DFT results

amorphous Ca54B24Si15Zr7 by r²SCAN (remark: a learned potential made the glass; this method failed its lab check) -> total thermal conductivity at 300 K 2.60 W/(m K), electronic thermal conductivity at 300 K 2.19 W/(m K), vibrational thermal conductivity at 300 K 0.41 W/(m K)
amorphous W49Ni30N21 by r²SCAN (remark: a learned potential made the glass; this method failed its lab check) -> total thermal conductivity at 300 K 4.49 W/(m K), electronic thermal conductivity at 300 K 3.98 W/(m K), vibrational thermal conductivity at 300 K 0.51 W/(m K)
amorphous Zr51La20Ta19Cu10 by r²SCAN (remark: a learned potential made the glass; the alloy has partly unmixed; this method failed its lab check) -> total thermal conductivity at 300 K 5.48 W/(m K), electronic thermal conductivity at 300 K 5.08 W/(m K), vibrational thermal conductivity at 300 K 0.40 W/(m K)
W0.57Nb0.12Si0.31 glass by r²SCAN (remark: a learned potential made the glass; this method failed its lab check) -> total thermal conductivity at 300 K 4.63 W/(m K), electronic thermal conductivity at 300 K 4.15 W/(m K), vibrational thermal conductivity at 300 K 0.48 W/(m K)
amorphous W0.74Al0.05N0.21 by r²SCAN (remark: a learned potential made the glass; this method failed its lab check) -> total thermal conductivity at 300 K 4.47 W/(m K), electronic thermal conductivity at 300 K 3.96 W/(m K), vibrational thermal conductivity at 300 K 0.51 W/(m K)
amorphous Zr51Si29N20 by r²SCAN (remark: a learned potential made the glass; this method failed its lab check) -> total thermal conductivity at 300 K 3.45 W/(m K), electronic thermal conductivity at 300 K 2.91 W/(m K), vibrational thermal conductivity at 300 K 0.53 W/(m K)
amorphous Cu74Y26 by r²SCAN (remark: a learned potential made the glass; this method failed its lab check) -> total thermal conductivity at 300 K 6.81 W/(m K), electronic thermal conductivity at 300 K 6.21 W/(m K), vibrational thermal conductivity at 300 K 0.60 W/(m K)
amorphous B40Mo37W13N10 by r²SCAN (remark: a learned potential made the glass; this method failed its lab check) -> total thermal conductivity at 300 K 4.71 W/(m K), electronic thermal conductivity at 300 K 4.13 W/(m K), vibrational thermal conductivity at 300 K 0.58 W/(m K)
Ta0.52Mo0.38Ni0.1 glass by r²SCAN (remark: a learned potential made the glass; some cells are partly ordered; this method failed its lab check) -> total thermal conductivity at 300 K 6.26 W/(m K), electronic thermal conductivity at 300 K 5.70 W/(m K), vibrational thermal conductivity at 300 K 0.56 W/(m K)
amorphous W–B–N (50 at.% W, 40 at.% B and 10 at.% N) by r²SCAN (remark: a learned potential made the glass; this method failed its lab check) -> total thermal conductivity at 300 K 4.23 W/(m K), electronic thermal conductivity at 300 K 3.73 W/(m K), vibrational thermal conductivity at 300 K 0.50 W/(m K)
W0.78Ca0.22 glass by r²SCAN (remark: a learned potential made the glass; the alloy has partly unmixed; this method failed its lab check) -> total thermal conductivity at 300 K 4.50 W/(m K), electronic thermal conductivity at 300 K 4.08 W/(m K), vibrational thermal conductivity at 300 K 0.42 W/(m K)
Ni0.64Ir0.18P0.18 glass by r²SCAN (remark: a learned potential made the glass; this method failed its lab check) -> total thermal conductivity at 300 K 6.74 W/(m K), electronic thermal conductivity at 300 K 6.11 W/(m K), vibrational thermal conductivity at 300 K 0.63 W/(m K)
Mo0.52W0.33B0.15 glass by r²SCAN (remark: a learned potential made the glass; this method failed its lab check) -> total thermal conductivity at 300 K 6.12 W/(m K), electronic thermal conductivity at 300 K 5.52 W/(m K), vibrational thermal conductivity at 300 K 0.60 W/(m K)
amorphous Mg70Cu24Ag6 by r²SCAN (remark: a learned potential made the glass; this method failed its lab check) -> total thermal conductivity at 300 K 10.6 W/(m K), electronic thermal conductivity at 300 K 10.0 W/(m K), vibrational thermal conductivity at 300 K 0.56 W/(m K)
Zr0.54Nb0.46 glass by r²SCAN (remark: a learned potential made the glass; some cells are partly ordered; this method failed its lab check) -> total thermal conductivity at 300 K 6.50 W/(m K), electronic thermal conductivity at 300 K 5.81 W/(m K), vibrational thermal conductivity at 300 K 0.69 W/(m K)
Nb–Ni–Ti–Zr glass (25 at.% Nb, 25 at.% Ni, 25 at.% Ti and 25 at.% Zr) by r²SCAN (remark: a learned potential made the glass; this method failed its lab check) -> total thermal conductivity at 300 K 5.69 W/(m K), electronic thermal conductivity at 300 K 4.99 W/(m K), vibrational thermal conductivity at 300 K 0.70 W/(m K)